First-principles data

TaSi2C3 (Cm), W substituting for Ta (site 2 of 2), 1 in 6
functional: GGA-PBEsol
density of states within about 0.4 eV of the Fermi energy: 0.267 states/eV per atom

MgScRhZn (F-43m), Cu atom occupying a Rh lattice site, 1 in 8
functional: OFR2
density of states within about 0.4 eV of the Fermi energy: 0.566 states/eV per atom

HfNbSeTe3 (Pm)
functional: vdW-DF-C09
density of states within about 0.4 eV of the Fermi energy: 0.513 states/eV per atom

WAs (Cmcm)
functional: vdW-DF-C09
density of states within about 0.4 eV of the Fermi energy: 0.556 states/eV per atom

Al2Mo4W (R3m)
functional: rMS-RPBEl
density of states within about 0.4 eV of the Fermi energy: 0.789 states/eV per atom

VRuCoSi3 (R3m), Pd substituting for Ru, 1 in 4
functional: r²SCAN
density of states within about 0.4 eV of the Fermi energy: 0.571 states/eV per atom

Pt2CuZn (I4/mmm), neutral Pt on the Cu site, 32-atom cell
functional: HSE
density of states within about 0.4 eV of the Fermi energy: 0.308 states/eV per atom

TiNb3S6 (P6_322), N atom occupying a S lattice site, 1 in 24
functional: HSE
density of states within about 0.4 eV of the Fermi energy: 0.077 states/eV per atom
spin polarisation near the Fermi level: 24.11 %
net μ_spin per cell: 3 μB
maximum spin magnetic moment on a single atom: 0.861 μB

LaScNi2Sn2 (C2/m), neutral interstitial C atom, 24-atom cell
functional: r2SCAN+rVV10
density of states within about 0.4 eV of the Fermi energy: 0.525 states/eV per atom

C15 TiCo2 (Fd-3m), Pt atom occupying a Co lattice site, 1 in 16
functional: HISS
density of states within about 0.4 eV of the Fermi energy: 0.769 states/eV per atom

La4Pt3Cu (Pmm2), Pd atom occupying a Pt lattice site (site 3 of 3), 1 in 12
functional: HSE
density of states within about 0.4 eV of the Fermi energy: 0.679 states/eV per atom

rock-salt ScS (Fm-3m), Pd substituting for Sc, 1 in 16
functional: GGA-PBEsol
density of states within about 0.4 eV of the Fermi energy: 0.489 states/eV per atom

Sc3AlO (Pmmm)
functional: HSE03
density of states within about 0.4 eV of the Fermi energy: 0.447 states/eV per atom

Ba8Bi5Se (I-4), neutral missing Ba atom (9-fold site), 28-atom cell
functional: N12
density of states within about 0.4 eV of the Fermi energy: 0.742 states/eV per atom

BaSr2Zn (C2/m)
functional: r2SCAN+SOC
density of states within about 0.4 eV of the Fermi energy: 0.968 states/eV per atom

CaIr2Sn2 (P4/nmm)
functional: vdW-DF3-opt1
density of states within about 0.4 eV of the Fermi energy: 0.479 states/eV per atom

Sr2Pd2Ag (P4/mbm), In substituting for Pd, 1 in 12
functional: HSE
density of states within about 0.4 eV of the Fermi energy: 0.370 states/eV per atom

Sc6MnGa5 (Immm)
functional: r²SCAN
density of states within about 0.4 eV of the Fermi energy: 0.366 states/eV per atom

Mn4AuC2As (P-6m2), Fe atom occupying a Mn lattice site (site 1 of 2), 1 in 16
functional: r²SCAN
density of states within about 0.4 eV of the Fermi energy: 0.437 states/eV per atom
spin polarisation near the Fermi level: -15.58 %
net μ_spin per cell: 39.47 μB
maximum spin magnetic moment on a single atom: 2.807 μB

Sc2HfPd3Ge3 (Amm2)
functional: HISS
density of states within about 0.4 eV of the Fermi energy: 0.377 states/eV per atom

Ru2RhPt (P4mm), neutral Pt on the Rh site, 32-atom cell
functional: r²SCAN
density of states within about 0.4 eV of the Fermi energy: 1.024 states/eV per atom

A15 Mo3Si (Pm-3n), Ti substituting for Si, 1 in 8
functional: TM
density of states within about 0.4 eV of the Fermi energy: 0.525 states/eV per atom

La2Rh3Au (R-3m), Ag atom occupying a Rh lattice site, 1 in 12
functional: r2SCAN+SOC
density of states within about 0.4 eV of the Fermi energy: 0.622 states/eV per atom

Cu3Al (P63/mmc), neutral Al-on-Cu antisite, 24-atom cell
functional: r²SCAN
density of states within about 0.4 eV of the Fermi energy: 0.284 states/eV per atom